* Cr2MnC2 (Pnma): DFT (r2SCAN) B$_{0}$ 208 GPa
* LiAg4Cd7In4Se15I (P1): HSEsol E$_{f}$ -0.64 eV/atom
* ZnRb$_{2}$H$_{4}$ (Pnma, No. 62): DFT (r2SCAN) cell volume per atom 18.4 Å³ per atom
* MgCdZn2S4 (P-4m2): hybrid DFT (HSE06) calculated direct gap E$_{g}$^dir 3.07 eV, calculated band gap including spin-orbit coupling 3.05 eV
* Cd$_{2}$Ca$_{2}$P$_{2}$Se (R-3m, No. 166): DFT (r2SCAN) shear modulus μ 37 GPa, Young's modulus (Y) 92 GPa
* ordered Hf$_{0.5}$Zr$_{0.5}$O$_{2}$ (P2$_{1}$, No. 4), silver interstitial: r²SCAN, against HSE06's band edges donor level below the CBM 1.45 eV, acceptor ionisation energy (E$_{A}$ − E$_{V}$) 4.26 eV, depth ΔE of the deepest defect level from the closer of E$_{c}$ and E$_{v}$ 1.45 eV
* CaMg3S4 (R-3m): DFT (r2SCAN) cell volume per atom 18.9 Å³ per atom
* BiNiSr$_{2}$ (Pnma, No. 62), (101) face: DFT (PBEsol) γ$_{surf}$ 0.60 J m⁻²